Calculated properties

Calculations on a H interstitial defect in trigonal CoNi$_2$ (No. 164) with r²SCAN yield a binding energy of a single interstitial H atom of -0.19 eV, a relaxation volume of one H interstitial of 2.2 Å³, a change in the cell's net magnetic moment due to a single hydrogen interstitial of -0.52 μB and a decrease in total magnetic moment on adding one H atom of 0.52 μB.

Calculations on tetragonal As$_4$CuGaSi$_2$ (No. 121) with r²SCAN yield a bulk modulus K of 80 GPa.

With r²SCAN, we obtain for TaIr7 (P4/mmm) a mass density of 21.79 g/cm3, an energy relative to competing phases of 61 meV/atom, a cohesive energy of 7.54 eV/atom and a density of states at the Fermi energy of 0.80 per eV per atom.

Calculations on cubic ordered Mg$_{0.25}$Zn$_{0.75}$S (No. 215) with py-sc-fermi, on r2SCAN's energies with HSE06's band edges yield a log10 of the free electron concentration in cm⁻³ at 300 K of 5.0, a depth of E$_F$ below the CBM at 300 K of 0.80 eV and a log10 of the dissolved donor concentration in cm⁻³ of 17.8.

Calculations on monoclinic Ba$_2$C$_7$O (No. 12) with r²SCAN yield a shear elastic modulus of 54 GPa and a modulus of elasticity of 136 GPa.

Calculations on a (010)-oriented surface of orthorhombic B$_{13}$C$_2$Na (No. 74) with r²SCAN yield a surface energy per unit area of 2.39 J m⁻².

Calculations on orthorhombic Ru$_7$Sc$_8$Te$_2$ (No. 28) with r²SCAN yield a V/N of 19.0 Å³/atom.

With HSE06 with spin-orbit coupling, we obtain for tetragonal AgNaSnTe$_2$ (No. 129) a calculated band gap of 0.76 eV.

With r2SCAN+U+rVV10, we obtain for Cu5Al5GeO12 (P2/m) a shear elastic modulus of 70 GPa and a modulus of elasticity of 185 GPa.

With r²SCAN, we obtain for a (111)-oriented surface of monoclinic BiLuO$_4$ (No. 13) a surface energy per unit area of 1.05 J m⁻².

Calculations on hexagonal Ac$_3$AgSe$_7$Si (No. 173) with r2SCAN+rVV10 yield a V/N of 27.7 Å³/atom.

With r²SCAN, we obtain for hexagonal Ni$_3$Pd$_5$Tc$_6$ (No. 174) a V/N of 13.6 Å³/atom.